DFT results

At the PBE level, Gd9O3N7 [Cm, #8] shows a volume of 16.0 Å³ per atom. Experiment gives CaCl2 (Pnnm) a density of 2.1 g/cm³ (298 K) and a cohesive energy of 1217.4 kJ/mol (298 K, standard enthalpy of atomisation). At the r²SCAN+rVV10 level, CaCl2 [Pbca] shows a density of 2.51 g/cm³, an energy above competing phases of -255 meV/atom and a cohesive energy of 4.42 eV/atom. According to HSE06, NaMgAs (sodium magnesium arsenide) [P4/nmm, #129] has a calculated least direct gap of 1.83 eV. At the r²SCAN+rVV10 level, LiNiN (lithium nickel nitride) [P21/c, #14] shows a density of 4.73 g/cm³, an energy above competing phases of 28 meV/atom and a cohesive energy of 4.06 eV/atom.